Simulation summary

With HSE, we obtain for SrTiOsO6 (space group C2, No. 5) a calculated least direct gap of 1.82 eV.
With r²SCAN, we obtain for Mg3HfZn4 (space group I4/mmm, No. 139) a formation energy of -0.1 eV/atom.
With r2SCAN+rVV10, we obtain for calcium hexafluoroarsenate (space group P-4m2, No. 115) an electron mass (in the ab plane) of 0.84 m_e and an electron mass (along c) of 0.87 m_e.
With r2SCAN+U, we obtain for Bi3MnO7 (space group Pm, No. 6) a bulk modulus of 92 GPa.
Calculations on TiNbAu4 (space group P4/mmm, No. 123) with r²SCAN yield a mean Bader basin volume (Ti) of 10.3 Å³, a mean Bader basin volume (Nb) of 14.1 Å³ and a mean Bader basin volume (Au) of 19.9 Å³.
Calculations on Cr2As3 (space group C2/m, No. 12) with r²SCAN yield a largest spin moment within a sphere of 2.68 μB.
With r²SCAN, we obtain for CoAu2Zn8 (space group Immm, No. 71) an elastic constant (C11) of 181 GPa, an elastic constant (C12) of 90.8 GPa, an elastic constant (C13) of 106 GPa, an elastic constant (C22) of 116 GPa, an elastic constant (C23) of 93.3 GPa and an elastic constant (C33) of 139 GPa.
Calculations on CuZnP (space group P3m1, No. 156) with r²SCAN yield a width of hyperbolic range of 0.24 eV and a mean interband ε2 from 800 to 2500 nm of 3.0.
With HSE, we obtain for KPbDyBr6 (space group P-31c, No. 163) (remark: 4f levels left out) a calculated least direct gap of 5.12 eV.
Calculations on Ga4Sb2O9 (space group Pbam, No. 55) with r²SCAN yield an elastic constant (C11) of 154 GPa, an elastic constant (C12) of 79.1 GPa, an elastic constant (C13) of 66.3 GPa, an elastic constant (C22) of 151 GPa, an elastic constant (C23) of 76.6 GPa and an elastic constant (C33) of 233 GPa.
With r²SCAN, we obtain for Sc6Cu5In (space group Cmmm) a mean Bader basin volume (Sc) of 11.9 Å³, a mean Bader basin volume (Cu) of 23.1 Å³ and a mean Bader basin volume (In) of 28.4 Å³.
With r²SCAN, we obtain for trichromium dicarbide (space group Cmcm, No. 63) a states at the Fermi level per eV per atom of its element (Cr 3d) of 0.60 and a states at the Fermi level per eV per atom of its element (C 2p) of 0.057.